Computed values

scandium sesquiselenide in C2/m
functional: LDA
reciprocal of the direction-averaged inverse hole effective mass: 0.577 mₑ
Voigt–Reuss–Hill shear modulus: 31.18 GPa
Hill Young's modulus EH: 80.27 GPa
polycrystalline Poisson's ratio ν (Hill average): 0.287
aggregate compressional wave velocity VP: 4.674 km s⁻¹

InAlSe₂ in Pnma
functional: r2SCAN
reciprocal of the direction-averaged inverse hole effective mass: 1.204 mₑ

LiZrNO in P6̄m2
functional: LDA
reciprocal of the direction-averaged inverse hole effective mass: 1.197 mₑ
Voigt–Reuss–Hill shear modulus: 66.34 GPa
Hill Young's modulus EH: 176.9 GPa
C11: 234.2 GPa
C12: 187.0 GPa

Cu₂AlGaCl₈ in C2
functional: r2SCAN+D4+SOC
remark: doubtful: it relaxed to a cell whose proportions differ from the given one's by over 8%
reciprocal of the direction-averaged inverse hole effective mass: 5.633 mₑ
excess enthalpy over a mechanical mixture of I4̄ CuGaCl₄ and I4̄ CuAlCl₄: 0.044 meV per atom

Cu₂HgSiSe₄ in I4̄2m
functional: r2SCAN
remark: doubtful: the gap is so narrow that the bands may be inverted
reciprocal of the direction-averaged inverse hole effective mass: 0.163 mₑ

Cu₂InAlO₄ in C2/m
functional: r2SCAN+rVV10
remark: doubtful
reciprocal of the direction-averaged inverse hole effective mass: 3.248 mₑ

Ca₃SeSiC₂ in Cmmm
functional: HSE06
reciprocal of the direction-averaged inverse hole effective mass: 0.746 mₑ
highest phonon frequency at q = 0 for the cell used in the calculation: 1133 cm-1

Cs₄SeS₅ in Cm
functional: TM
reciprocal of the direction-averaged inverse hole effective mass: 2.763 mₑ

CsRb₅Cl₂Br₄ in C2/m
functional: r2SCAN+D3(BJ)
reciprocal of the direction-averaged inverse hole effective mass: 1.814 mₑ
excess enthalpy over a mechanical mixture of Immm Cs₃ClBr₂ and Immm Rb₃ClBr₂: 2.680 meV per atom

Ba3Mg2Cu2Bi4 in P-3m1
functional: TASK
reciprocal of the direction-averaged inverse hole effective mass: 0.069 mₑ

Ba₂MgP₂ in Cmc2₁
functional: r2SCAN+D4
reciprocal of the direction-averaged inverse hole effective mass: 0.568 mₑ

AgCdAsO₄ in I4̄
functional: r2SCAN
reciprocal of the direction-averaged inverse hole effective mass: 2.382 mₑ

potassium lanthanum sulfide in P6₃/mmc
functional: LDA
reciprocal of the direction-averaged inverse hole effective mass: 1.314 mₑ

Ca₃MgAs₂N₆ in P1
functional: r2SCAN+D4
remark: doubtful
reciprocal of the direction-averaged inverse hole effective mass: 3.314 mₑ

BSi₂P in I4̄2d
functional: PBEsol
remark: doubtful: the gap is so narrow that the bands may be inverted
reciprocal of the direction-averaged inverse hole effective mass: 0.293 mₑ

RuAsP in Pmn2₁
functional: BEEF-vdW
remark: doubtful
reciprocal of the direction-averaged inverse hole effective mass: 0.316 mₑ